Computed values

## Ca2Au3Ga (space group R-3m, No. 166)
SevenNet-l3i5 (machine-learned potential) results
lowest optical phonon frequency at Γ (imaginary shown as negative): 17.06 cm-1

## Nb2Ir5Al (space group Pmmm)
PET-OMat-S (machine-learned potential) results
lowest optical phonon frequency at Γ (imaginary shown as negative): 33.52 cm-1

## AlB6As7 (space group R3)
PET-OMat-S (machine-learned potential) results
lowest optical phonon frequency at Γ (imaginary shown as negative): 148.9 cm-1

## RuPd4IrSi3 (space group Amm2, No. 38)
DFT (r2SCAN) results
lowest optical phonon frequency at Γ (imaginary shown as negative): 65.85 cm-1

## Ag2Cu3 (space group I4/mmm, No. 139)
EAM (force field) results
lowest optical phonon frequency at Γ (imaginary shown as negative): 81.39 cm-1

## MgIn3 (space group Pm-3m, No. 221)
DFT (r2SCAN) results
lowest optical phonon frequency at Γ (imaginary shown as negative): 61.36 cm-1

## MgTaOs2 (space group P4/mmm, No. 123)
PBEsol+SOC results
lowest optical phonon frequency at Γ (imaginary shown as negative): 119.4 cm-1

## FePd6Pt (space group P4/mmm, No. 123)
PET-OMat-S (machine-learned potential) results
lowest optical phonon frequency at Γ (imaginary shown as negative): 92.75 cm-1

## InGa7Te3Se5 (space group P3m1, No. 156)
PET-OMat-S+D3(BJ) (machine-learned potential) results
lowest optical phonon frequency at Γ (imaginary shown as negative): 12.52 cm-1

## Li3N (space group P6/mmm), -1% biaxial strain in the (0001) plane
DFT (r2SCAN) results
lowest optical phonon frequency at Γ (imaginary shown as negative): -66.55 cm-1
average electronic part of the relative permittivity: 5.115
n_avg (long-wavelength limit, mean over directions): 2.262
expt.: unstrained Li3N (P6/mmm): refractive index 2.12 (at 589 nm)

## Mg2GeO4 (space group I-42d, No. 122)
DFT (r2SCAN) results
lowest optical phonon frequency at Γ (imaginary shown as negative): 111.4 cm-1

## WAlSe4 (space group Cmmm, No. 65)
PET-MAD-S 1.6 (machine-learned potential) results
lowest optical phonon frequency at Γ (imaginary shown as negative): -38.38 cm-1